Computed values

According to hybrid DFT (HSE06), monoclinic CaO2 (space group #15) has a calculated largest Eg near the Fermi energy of 5.482 eV and a calculated E_LUMO − E_HOMO of 5.482 eV.
According to WC, neutral Va_W (next to 1 Ge and 9 Si) in orthorhombic VW4Ge2Si8 (space group #42) (45 atoms per supercell, pure elements as reference) (remark: doubtful: it includes the strain energy of another functional's geometry) has a formation enthalpy of 3.26 eV.
At the hybrid DFT (HSE06) level, a (100)-oriented surface of orthorhombic Fe3N2 (space group #62) (t_film = 5.7 Å) shows a DOS within ~0.2 eV of EF of 0.182 states/eV per atom, a degree of spin polarisation around EF of -10.47 % and a maximum local spin moment of 2.998 μ_B.
According to DFT (r2SCAN), the (11-20) surface of SrLaAsS (space group R3m) (8.6 Å film) has an EA of 2.52 eV.
At the DFT (r2SCAN) level, neutral Vac_Si (site 2 of 9) in monoclinic ordered Sn0.25Si0.75 (space group #6) (24 atoms/cell) shows an average outward movement of the atoms coordinating the defect site of -0.579 Å and a maximum host-atom displacement Δr_max of 2.197 Å.
At the hybrid DFT (HSE06) level, Zr3N2 (space group C2/m) shows a DOS within ~0.4 eV of EF of 0.326 states/eV per atom.
At the HISS+SOC level, In3GaSb3As (space group Pm) shows a mean atomic volume of 32.8 A^3/atom.
At the hybrid DFT (HSE06) level, cubic Mg2Ge shows a calculated Eg of 0.52 eV. Experimentally, it has a band gap of 0.57 eV.
At the DFT (r2SCAN) level, Cu substituting for Zn (site 1 of 4) in Ta3MoZn8 (space group P3m1) (1 in 24) shows a DOS within ~0.4 eV of EF of 0.379 states/eV per atom.
According to DFT-PBEsol, neutral Vac_As (site 1 of 4) in triclinic ordered GaP0.5As0.5 (space group #1) (32 atoms per supercell, pure elements as reference) has a formation enthalpy of 3.25 eV.
According to vdW-DF2, a (010)-oriented surface of orthorhombic Ta5Ru (space group #65) (t_film = 20.5 Å) (remark: doubtful: it includes the strain energy of another functional's geometry) has a γ_surf of 2.26 J m⁻².
According to mBEEF, trigonal SrMgO2 (space group #152) has a formation energy per atom of -2.90 eV/atom.
At the mBEEF level, rhombohedral PdNi5Te6Se2 (space group #160) shows a DOS within ~0.4 eV of EF of 0.574 states/eV per atom.
At the DFT (r2SCAN) level, Na_Nb in cubic NbW2 (space group #227) (1 out of 8) shows a DOS within ~0.4 eV of EF of 0.634 states/eV per atom.
At the hybrid DFT (HSE06) level, cubic SnF3 (space group #225) shows a calculated Eg of 4.23 eV.
At the hybrid DFT (HSE06) level, a (110)-oriented surface of monoclinic Nb8V2Mo (space group #12) (t_film = 8.7 Å) shows a DOS within ~0.2 eV of EF of 0.888 states/eV per atom.
According to DFT (r2SCAN), Sb substituting for Se in Cs2SeF2Cl4 (space group I4/mmm) (1 in 4) has a unit-cell edge length a of 7.152 Å, a length of lattice vector c of 10.32 Å, a mean dopant–neighbour distance over the 2 closest atoms of 2.030 Å and a relative change in volume per atom of 0.893 %.
According to AM05, a (100)-oriented surface of tetragonal Na2BaSiSe4 (space group #121) (t_film = 3.7 Å) has a calculated smallest direct gap of 2.153 eV.
According to DFT-PBEsol, neutral Vac_P (site 4 of 6) in monoclinic Ga2AlP3 (space group #8) (36 atoms per supercell, pure elements as reference) (remark: doubtful) has a formation enthalpy of 3.73 eV.
According to DFT (r2SCAN), monoclinic Y4Au4SiGe3 (space group #8) has a Debye temperature from elastic wave velocities of 271.1 K.
At the AM05 level, hexagonal TaRu5 (space group #189) shows a calculated Eg of 0.00 eV.
According to DFT (LDA), a two-dimensional (2D) nanosheet of monoclinic InAt3 (space group #12) (2 monolayers) has an EA of 4.80 eV.
At the DFT-PBEsol level, a (100)-oriented surface of tetragonal LiSrBi (space group #129) (t_film = 9.6 Å) shows a VBM depth below vacuum of 3.29 eV.
At the hybrid DFT (HSE06) level, trigonal Pb2GeBr6 (space group #162) shows a calculated Eg of 3.04 eV.
At the HSE06+D3(BJ) level, P_Te (site 4 of 4) in monoclinic Ga8Te4SeS3 (space group #6) (1 out of 8) shows a calculated largest Eg near the Fermi energy of 1.188 eV and a calculated E_LUMO − E_HOMO of 0.000 eV.
At the hybrid DFT (HSE06) level, Al2SiO5 (space group Cmcm) shows a unit-cell edge length a of 3.529 Å, a b-axis length of 9.170 Å, a length of lattice vector c of 9.061 Å, a mass density of 3.670 g cm⁻³, an average distance from each atom to its closest neighbor of 1.773 Å and an average distance between Si and its 6 nearest neighbours of 1.795 Å. Measurements on Al2SiO5 (andalusite, Pnnm) find a density of 3.15 g/cm³ (printed as specific gravity).
According to DFT (r2SCAN), Ge substituting for Sb in CsNaCd2Sb2 (space group P-3m1) (1 in 8) has a DOS within ~0.4 eV of EF of 0.277 states/eV per atom.
At the rev-vdW-DF2 level, I_S (site 2 of 3) in monoclinic ZrS3 (space group #11) (1 out of 24) shows a substitutional energy of 0.69 eV.
At the DFT-PBEsol level, BaAg7Zn5 (space group Cm) shows a DOS within ~0.4 eV of EF of 0.372 states/eV per atom.
At the DFT (LDA) level, MnCoO4 (space group Imma) shows a total magnetic moment per atom of 0.65 μB/atom.
According to PET-OMAD-S (machine-learned potential), a (110)-oriented surface of tetragonal Ti8Nb (space group #139) (t_film = 18.4 Å) has a γ_surf of 1.56 J m⁻².
According to SG4, As_Te in rhombohedral PtTe (space group #166) (1 out of 14) (remark: doubtful: it includes the strain energy of another functional's geometry) has a substitutional energy of 0.43 eV.